First-principles data

| crystal | space group | functional | atomic volume [Å^3/atom] |
|---|---|---|---|
| TiFeP | Pnma | PBEsol | 11.9 |